compound	space group	case	method	remark	result
Ta2Se8ICl	P1, triclinic	-	r²SCAN+D3(BJ)	-	density of states within about 0.4 eV of the Fermi level 0.379 states/eV per atom
NiSrAs2	C2/c, monoclinic	-	HSE06	-	density of states within about 0.4 eV of the Fermi level 0.299 states/eV per atom
CsCl-type CoSi	Pm-3m	Cu substituting for Si, 1 in 16	r²SCAN	-	density of states within about 0.4 eV of the Fermi level 0.233 states/eV per atom; spin polarisation near the Fermi level -2.25 %; net spin moment of the cell 13.26 μB; largest spin moment on one atom 0.903 μB
Hf6BGe2	P31m, trigonal	-	PBEsol	-	density of states within about 0.4 eV of the Fermi level 0.699 states/eV per atom
PtCoSi	P4/nmm, tetragonal	-	SOGGA11	-	density of states within about 0.4 eV of the Fermi level 0.939 states/eV per atom
D0c AlPt3	-	-	HSE12	-	density of states within about 0.4 eV of the Fermi level 0.362 states/eV per atom
Pd2Si	P31m, trigonal	Ge(Pd) center (4-fold site), 1 in every 18 substituted	PBEsol	-	density of states within about 0.4 eV of the Fermi level 0.230 states/eV per atom
Al3AuSc2	R-3m, rhombohedral	Pd(Au) center, 1 in every 8 substituted	PBEsol	-	density of states within about 0.4 eV of the Fermi level 0.718 states/eV per atom
FeMn6Pd	Pmm2	-	r²SCAN	doubtful	density of states within about 0.4 eV of the Fermi level 0.840 states/eV per atom; spin polarisation near the Fermi level -14.96 %; largest spin moment on one atom 3.934 μB
MnTi6P2	P31m, trigonal	vanadium replacing titanium (12-fold site), 1 in every 18 substituted	PBEsol	-	density of states within about 0.4 eV of the Fermi level 0.964 states/eV per atom
LaCrO4	P21/c	Cl substituting for O (site 1 of 4), 1 in 16	PBEsol	-	density of states within about 0.4 eV of the Fermi level 0.354 states/eV per atom; spin polarisation near the Fermi level 96.77 %; net spin moment of the cell 5 μB; largest spin moment on one atom 1.373 μB
Ru12W	Im-3, cubic	-	PBEsol	-	density of states within about 0.4 eV of the Fermi level 1.115 states/eV per atom
Ta2Se	P4/nmm, tetragonal	-	rVV10	-	density of states within about 0.4 eV of the Fermi level 0.634 states/eV per atom
Ni2HfCa	P4/mmm, tetragonal	-	optPBE-vdW	-	density of states within about 0.4 eV of the Fermi level 0.650 states/eV per atom; shear modulus (Hill average) 37.92 GPa; Young's modulus (Hill average) 98.29 GPa; elastic constant C11 141.8 GPa; elastic constant C12 61.18 GPa; elastic constant C13 44.87 GPa
Sc4Mg3	Fmmm, orthorhombic	-	r²SCAN	-	density of states within about 0.4 eV of the Fermi level 1.087 states/eV per atom
Sr2Rh2GeSi	P4mm	Ca substituting for Sr (next to 4 Rh and 4 Si), 1 in 8	HSE06	-	density of states within about 0.4 eV of the Fermi level 0.407 states/eV per atom
Al4Cu5Ni	Cm, monoclinic	Vac(Al)^0 center (next to 2 Al, 8 Cu and 1 Ni), 30 atoms/cell	HSEsol	-	density of states within about 0.4 eV of the Fermi level 0.265 states/eV per atom
B2 OsSi	-	Vac(Si)^0 center, 32 atoms/cell	vdW-DF-cx	-	density of states within about 0.4 eV of the Fermi level 0.365 states/eV per atom
RhV2C	P63/mmc, hexagonal	Va(V)^0 center, 32 atoms/cell	r²SCAN	-	density of states within about 0.4 eV of the Fermi level 0.764 states/eV per atom
Ta2W2Mo	R-3m	V substituting for W, 1 in 14	PBEsol	-	density of states within about 0.4 eV of the Fermi level 0.599 states/eV per atom
MoN	P63/mmc, hexagonal	Vac(N)^0 center, 32 atoms/cell	MS2	-	density of states within about 0.4 eV of the Fermi level 0.405 states/eV per atom
ZnAg7Au3	P3, trigonal	-	r²SCAN+D3(BJ)-ATM	doubtful	density of states within about 0.4 eV of the Fermi level 0.239 states/eV per atom
Zn9CuRu2	P4/mmm, tetragonal	Cu(Zn)^0 center (site 3 of 4), 48 atoms/cell	PBEsol	-	density of states within about 0.4 eV of the Fermi level 0.411 states/eV per atom
Cr2Ti2Li2NaKSe8	C2/m, monoclinic	-	r²SCAN	doubtful: the run may have ended in a false, metastable or unconverged electronic or spin state	density of states within about 0.4 eV of the Fermi level 0.280 states/eV per atom; spin polarisation near the Fermi level 97.82 %